First-principles data

## ScZn₃AlO₆ (R3m)
PET-MAD-S 1.6+D3(BJ) (machine-learned potential) results
elastic tensor component C44: 45.07 GPa
Hill-averaged Poisson ratio: 0.349
longitudinal wave velocity of the polycrystalline aggregate: 7.105 km/s
transverse sound velocity vt of the polycrystalline aggregate: 3.424 km/s
Debye characteristic temperature from elastic data: 514.3 K

## Ca2Rh3Zn (R-3m)
PET-OMat-S (machine-learned potential) results
elastic tensor component C44: 32.28 GPa
Hill-averaged Poisson ratio: 0.324
longitudinal wave velocity of the polycrystalline aggregate: 4.753 km/s
transverse sound velocity vt of the polycrystalline aggregate: 2.428 km/s
Debye characteristic temperature from elastic data: 308.0 K

## NiAlP (F-43m)
DFT-PBEsol results
elastic tensor component C44: 76.26 GPa
Hill-averaged Poisson ratio: 0.348
longitudinal wave velocity of the polycrystalline aggregate: 6.643 km/s
transverse sound velocity vt of the polycrystalline aggregate: 3.207 km/s
Debye characteristic temperature from elastic data: 452.6 K

## Fe₄ZrSi₃ (P4/mmm)
DFT-HSE06 results
elastic tensor component C44: 133.8 GPa
Hill-averaged Poisson ratio: 0.246
longitudinal wave velocity of the polycrystalline aggregate: 7.936 km/s
transverse sound velocity vt of the polycrystalline aggregate: 4.605 km/s
Debye characteristic temperature from elastic data: 677.7 K

## MnSc₂O (R3m)
SevenNet-l3i5 (machine-learned potential) results
remark: doubtful: it relaxed to a cell whose proportions differ from the given one's by over 8%
elastic tensor component C44: 39.12 GPa
Hill-averaged Poisson ratio: 0.370
longitudinal wave velocity of the polycrystalline aggregate: 8.089 km/s
transverse sound velocity vt of the polycrystalline aggregate: 3.673 km/s
Debye characteristic temperature from elastic data: 467.1 K

## BeZnSnPbAs₄ (I4̄)
MACE-MPA-0 (machine-learned potential) results
elastic tensor component C44: 32.99 GPa
maximum zone-centre phonon frequency ω_max of the modelled cell: 513.5 1/cm
formation energy referenced to the I4̄ phases of BeZnSn₂As₄ and BeZnPb₂As₄: -5.268 meV per atom
Hill-averaged Poisson ratio: 0.315
longitudinal wave velocity of the polycrystalline aggregate: 3.985 km/s
transverse sound velocity vt of the polycrystalline aggregate: 2.070 km/s

## MgAg2Te2 (P-3m1)
PET-OMAD-S (machine-learned potential) results
elastic tensor component C44: 27.86 GPa
Hill-averaged Poisson ratio: 0.338
longitudinal wave velocity of the polycrystalline aggregate: 3.451 km/s
transverse sound velocity vt of the polycrystalline aggregate: 1.709 km/s
Debye characteristic temperature from elastic data: 197.1 K

## Cu2TlGaS4 (I-4)
DFT-PBEsol results
elastic tensor component C44: 40.60 GPa
Hill-averaged Poisson ratio: 0.332
longitudinal wave velocity of the polycrystalline aggregate: 4.559 km/s
transverse sound velocity vt of the polycrystalline aggregate: 2.285 km/s
Debye characteristic temperature from elastic data: 281.4 K

## BaInSiF (P4/nmm)
PET-MAD-S 1.6 (machine-learned potential) results
elastic tensor component C44: 23.73 GPa
Hill-averaged Poisson ratio: 0.281
longitudinal wave velocity of the polycrystalline aggregate: 3.759 km/s
transverse sound velocity vt of the polycrystalline aggregate: 2.073 km/s
Debye characteristic temperature from elastic data: 238.4 K

## AgLiHgSiS₄ (I4̄)
SevenNet-l3i5 (machine-learned potential) results
elastic tensor component C44: 18.17 GPa
Hill-averaged Poisson ratio: 0.340
longitudinal wave velocity of the polycrystalline aggregate: 3.822 km/s
transverse sound velocity vt of the polycrystalline aggregate: 1.881 km/s
Debye characteristic temperature from elastic data: 223.9 K

## Cd₃ZnSTe₃ (R3m)
Stillinger-Weber (force field) results
elastic tensor component C44: 20.61 GPa
Hill-averaged Poisson ratio: 0.296
longitudinal wave velocity of the polycrystalline aggregate: 3.752 km/s
transverse sound velocity vt of the polycrystalline aggregate: 2.020 km/s
Debye characteristic temperature from elastic data: 215.8 K

## FeCu₂Al₄ (I4/mmm)
PET-OMat-S (machine-learned potential) results
elastic tensor component C44: 75.42 GPa
Hill-averaged Poisson ratio: 0.249
longitudinal wave velocity of the polycrystalline aggregate: 6.289 km/s
transverse sound velocity vt of the polycrystalline aggregate: 3.635 km/s
Debye characteristic temperature from elastic data: 497.2 K